First-principles data

[vdW-DF-cx] Cs2W3Mo3Te3Se3 (space group P-6): magnetic moment per atom = 0.00 μB per atom
[DFT (r2SCAN)] Zn2PbN (space group P63/mmc): magnetic moment per atom = 0.00 μB per atom
[DFT (r2SCAN)] Fe3Sn2S2 (space group R-3m): magnetic moment per atom = 1.05 μB per atom
[DFT (r2SCAN)] Mn3Fe4Co8Ga (space group P4/mmm): magnetic moment per atom = 2.04 μB per atom
[hybrid DFT (HSE06)] zircon-type LuVO4 (space group I41/amd): magnetic moment per atom = 0.00 μB per atom
[DFT (r2SCAN)] MgHfH4 (space group R-3m): magnetic moment per atom = 0.00 μB per atom
[rev-vdW-DF2] NH4Cl (space group P4/nmm): magnetic moment per atom = 0.00 μB per atom
[DFT-PBEsol] Y2ThRu6 (space group C2/c): magnetic moment per atom = 0.00 μB per atom
[DFT (r2SCAN)] KCuTe2Se2 (space group P212121): magnetic moment per atom = 0.00 μB per atom
[DFT (r2SCAN)] CsBa2Pd2Si15 (space group F-43m): magnetic moment per atom = 0.00 μB per atom
[hybrid DFT (HSE06)] SbAs3O6 (space group P213): magnetic moment per atom = 0.00 μB per atom
[DFT (r2SCAN)] Ta9Ir8AuGa2Si7 (space group I-4m2): magnetic moment per atom = 0.00 μB per atom
[r²SCAN+rVV10] LiIn3GaP3TeS (space group C2): magnetic moment per atom = 0.00 μB per atom
[DFT (r2SCAN)] MgAuAl (space group P4/nmm): magnetic moment per atom = 0.00 μB per atom
[DFT (r2SCAN)] Sc4TiGe2Nb2N10 (space group P-3m1): magnetic moment per atom = 0.00 μB per atom
[DFT (r2SCAN)] YSiS (space group P4/nmm): magnetic moment per atom = 0.00 μB per atom
[DFT (r2SCAN)] KGeNbO5 (space group P21/c): magnetic moment per atom = 0.00 μB per atom
[DFT (r2SCAN)] NaLiYScSeS3 (space group R-3m): magnetic moment per atom = 0.00 μB per atom
[rev-vdW-DF2] hexagonal Li2O2 (space group P63/mmc): magnetic moment per atom = 0.00 μB per atom
[optB86b-vdW] RePt2 (space group P-3m1): magnetic moment per atom = 0.00 μB per atom
[DFT (r2SCAN)] Cu3TaTe3Se (space group R3m): magnetic moment per atom = 0.00 μB per atom
[DFT (r2SCAN)] MgTi3N4 (space group R-3m): magnetic moment per atom = 0.00 μB per atom
[r²SCAN+rVV10] Hf2As3 (space group P4/nmm): magnetic moment per atom = 0.00 μB per atom
[DFT (r2SCAN)] ZnBeO2 (space group I-42d): magnetic moment per atom = 0.00 μB per atom